We ran rVV10 on a neutral Se vacancy (site 2 of 4) in Mo3VSe8 (Pmm2) (24-atom cell) and found that its density of states within about 0.4 eV of the Fermi level is 0.351 states/eV per atom, its spin polarisation near the Fermi level is -5.56 %, its net spin moment of the cell is 1.141 μB and its largest spin moment on one atom is 0.716 μB. When Co$_{3}$NiSi$_{4}$ (P4/mmm) is calculated with LAK, the density of states within about 0.4 eV of the Fermi level is 0.348 states/eV per atom, the spin polarisation near the Fermi level is -39.46 % and the largest spin moment on one atom is 1.125 μB.